First-principles data

SrGaInS4 (space group P4/nbm) was studied in AM05, where its calculated band gap equals 2.28 eV.
Within HSE, In3TiRh4 (space group P4/mmm) is found to have a calculated band gap of 0.00 eV.
Within HSE03, Hf2AlSi2 (space group Immm) (-1.6% biaxial strain in the (010) plane) is found to have a calculated band gap of 0.00 eV.
Y2ZrO5 (space group Cmcm) was studied in WC, where its calculated band gap equals 1.94 eV.
MgTl2SiSe4 (space group I-42m) was studied in GGA-PBEsol, where its calculated band gap equals 0.46 eV.
SrYIr4 (space group F-43m) was studied in HSE, where its calculated band gap equals 0.00 eV.
NaLi3Sr2O4 (space group Cm) was studied in B3PW91, where its calculated band gap equals 5.44 eV.
TiZrMoIr (space group F-43m) (on the lattice of TiTaMoIr) was studied in HSE, where its calculated band gap equals 0.00 eV.